Formula; Symmetry; Case; Functional; Remark; Result
ilmenite-type ZnSiO₃; R3̄; substitutional B impurity at the Zn site, 1 in every 8 substituted; DFT-r2SCAN; -; substitution energy 2.61 eV
Cu₅NiSn₂; Pmm2; -; DFT-PBEsol; -; "density of states within about 0.4 eV of the Fermi level 0.347 states/eV per atom; energy of mixing from Cu3Sn and Ni3Sn in the Pmmn structure 0.712 meV/atom"
CuBC₄N₄; P4̄3m; substitutional Co impurity at the Cu site, 1 in every 4 substituted; DFT-PBEsol; -; substitution energy 0.89 eV
TaW₆Al; P4/mmm; neutral W on the Ta site, 32 atoms per supercell; DFT-r2SCAN; -; density of states within about 0.4 eV of the Fermi level 0.649 states/eV per atom
AlB₂; -; (101̄1)-oriented film, ≈10 Å thick, Al → Ti substitution at the outermost Al sites; DFT-HSE06; -; calculated band gap 0.00 eV
ZnO; -; substitutional Na impurity at the Zn site, 1 in every 18 substituted; DFT-r2SCAN; doubtful; "net spin moment of the cell 0.313 μB; largest spin moment on one atom 0.023 μB"
IrGaGe₂; Cmcm; (110) face, film thickness 3.6 Å; HSEsol; doubtful: it includes the strain energy of another functional's geometry; surface energy 1.09 J/m2
Ca₆RuO₈; I4/mmm; neutral O-site vacancy (5-fold site), 30 atoms per supercell; DFT-PBEsol; doubtful: the average over energy may be far from the value at the Fermi level itself, and can even change the other way; "density of states within about 0.4 eV of the Fermi level 0.249 states/eV per atom; spin polarisation near the Fermi level -91.59 %"